First-principles data

| crystal | space group | theory | remark | result |
|---|---|---|---|---|
| Ba$_{3}$VSiO$_{7}$ | P2$_{1}$ | r2SCAN+U | the magnetic order is undecided | largest atomic moment 0.71 μB; magnetisation 0.06 T; lead of parallel spins over the best other order 0.0 meV per magnetic atom |
| GdPtCd | P-62m | r²SCAN | - | largest atomic moment 7.14 μB; magnetisation 1.32 T; size of the spin polarisation at Fermi level 26 %; lead of parallel spins over the best other order 11 meV per magnetic atom |
| YMn3O6 | C2/m, no. 12 | r²SCAN | - | largest atomic moment 3.24 μB; magnetisation 0.00 T; lead of parallel spins over the best other order -68 meV per magnetic atom |
| AgFe$_{2}$O$_{4}$ | P-1 | r²SCAN | - | largest atomic moment 3.82 μB; magnetisation 0.26 T; lead of parallel spins over the best other order -87 meV per magnetic atom |